Computed values

With rev-vdW-DF2, we obtain for orthorhombic SNF3 in Pnma a formation energy of -0.83 eV/atom.